PbInNbS2 [R3m, rhombohedral]
functional: PBE with spin-orbit coupling
mean PBE spin splitting at EF: 183 meV

Rh6PbAs4 [P-6m2]
functional: PBE with spin-orbit coupling
mean PBE spin splitting at EF: 44 meV